Calculated properties

Rh3P2 (P-4m2, no. 115) / DFT-HSE06 / energy of formation -0.9 eV per atom
Ru6Nb4YLa (I4/mmm, no. 139) / WC (remark: doubtful: it includes the strain energy of another functional's geometry) / energy of formation -0.2 eV per atom
Pd2YBaP2 (P-3m1, no. 164) / PET-OMat-S (machine-learned potential) / energy of formation -1.1 eV per atom
NiSrGe (P4/nmm, no. 129) / MACE-MPA-0 (machine-learned potential) / energy of formation -0.5 eV per atom
Ga3As2Sb (Cmc21, no. 36) / DFT (LDA) (remark: doubtful: it includes the strain energy of another functional's geometry) / energy of formation -0.2 eV per atom
PtAgKF6 (P312, no. 149) / rev-vdW-DF2 / energy of formation -1.7 eV per atom
Au3Ni (P63/mmc, no. 194) / revTPSS / energy of formation 0.1 eV per atom
CdZnSnSe4 (I-4) / DFT-r2SCAN / energy of formation -0.6 eV per atom
SnZrS2Te2 (P3m1, no. 156) / r²SCAN+D3(BJ) / energy of formation -0.9 eV per atom
RuSe2 (ruthenium diselenide) (P42/mnm, no. 136) / revTPSS / energy of formation -0.1 eV per atom [expt.: RuSe2 (Pa-3): formation enthalpy = -170.55 kJ/mol, or -0.5892 eV/atom]
SnTaSe2 (P-6m2, no. 187) / DFT-HSE06 / energy of formation -0.7 eV per atom
LaScC (Pmmn) / rev-vdW-DF2 (remark: doubtful: it includes the strain energy of another functional's geometry) / energy of formation -0.3 eV per atom
AlAuInSc (Pmmm, no. 47) / DFT-PBEsol / energy of formation -0.5 eV per atom
ordered HgSe0.5S0.5 (P1, no. 1) / rVV10 / energy of formation -0.2 eV per atom
ordered Ni4Sn0.5Ge0.5 (C2/m, no. 12) / MACE-MPA-0 (machine-learned potential) / energy of formation 0.0 eV per atom
ZnGa2SiP4 (I-42m) / DFT-r2SCAN / energy of formation -0.5 eV per atom